r2SCAN meta-GGA gives Sc3NiCu2 (Cmmm, #65) ((001) in-plane biaxial strain of +1.5%) a V/N of 16.7 A^3/atom. HSEsol+SOC predicts that Pt9Cd2In (P-3m1, #164) has a DOS within ~0.4 eV of E_F of 0.637 states/eV per atom and a mixing enthalpy with respect to Pm-3m Pt3In and Pm-3m Pt3Cd of 5.677 meV/atom. r2SCAN meta-GGA gives CaSc2ZrO6 (R3, #146) a D_calc of 4.212 g/cm3, an average nearest-neighbor distance of 2.083 Å, a length of lattice vector a of 5.476 Å, a cell length c of 14.45 Å and an average nearest-neighbor distance at the 6-coordinate Sc site of 2.130 Å. MACE-MPA-0 (machine-learned potential) predicts that SrGa2O4 (Fd-3m, #227) (remark: without LO-TO splitting) has a highest optical phonon frequency at Γ of 655 1/cm.